First-principles data

## low quartz (SiO<sub>2</sub>), (F<sub>O</sub>–C<sub>Si</sub>) defect complex, charge -1, C1 symmetry, local vibrational mode: the 3rd highest of 3, in a phonon gap
r²SCAN results
remark: its lab check passed, but had no case like this
harmonic isotope shift ν(¹³C) − ν(¹²C) for substitution of the defect C atom: -17.5 cm^-1

## baddeleyite-type HfO<sub>2</sub>, (Si<sub>Hf</sub>–In<sub>Hf</sub>) defect complex, charge -1, C1 symmetry, local vibrational mode: the highest of 2, mainly a stretch of O-Si
r²SCAN results
remark: its lab check passed, but had no case like this
harmonic vibrational frequency shift on substituting ³⁰Si for the defect's ²⁸Si: -5.5 cm^-1
Δω<sub>harm</sub> (¹⁶O → ¹⁸O at an O site 1.63 Å from the defect Si): -40.2 cm^-1